DFT (PBEsol) predicts that rutile FeF2 (constrained to the MnF2 lattice) (remark: doubtful) has a mean nearest-neighbour distance of 2.047 Å.

DFT (PBE) gives Nb5C2N3 (R-3m) ((10-10)-plane biaxial strain: +3%, cell clamped out of plane) a mean nearest-neighbour distance of 2.228 Å, a d_min(C–first shell) of 2.203 Å and a longest C bond length in the first coordination shell of 2.225 Å.

DFT (PBEsol) predicts that a nanosheet of Hf3TaS6Se2 (strained +6% along both in-plane axes) has a mean nearest-neighbour distance of 2.557 Å, a thickness between the outermost atoms of 3.063 Å, a d_min(S–first shell) of 2.486 Å and a longest S bond length in the first coordination shell of 2.596 Å.

PBE+D3(BJ) gives TaZrSe4 (P-3m1) (constrained to the TaMoSe4 lattice) a mean nearest-neighbour distance of 2.603 Å and an average nearest-neighbor distance at the 6-coordinate Zr site of 2.630 Å.

DFT (PBE) predicts that ZrSnTe (P4/nmm) (constrained to the ZrGeTe lattice) has a mean nearest-neighbour distance of 2.881 Å and an average nearest-neighbor distance at the 8-coordinate Sn site of 2.882 Å.

r2SCAN meta-GGA gives Lu2YSc3O9 (P3m1) ((0001)-plane biaxial strain: +3%, cell clamped out of plane) a mean nearest-neighbour distance of 2.216 Å, a d_min(Y–first shell) of 2.201 Å and a longest Y bond length in the first coordination shell of 2.201 Å.

r2SCAN+D3(BJ) predicts that W2MoReS8 (P3m1) (+4.5% shear strain between [1-100] and [0001]) has a mean nearest-neighbour distance of 2.397 Å, a d_min(W–first shell) of 2.404 Å and a longest W bond length in the first coordination shell of 2.409 Å.

DFT (PBE) gives CuZnGe2O6 (R3) (on the lattice of CuZnSn2O6) a mean nearest-neighbour distance of 1.935 Å and an average nearest-neighbor distance at the 6-coordinate Ge site of 2.092 Å.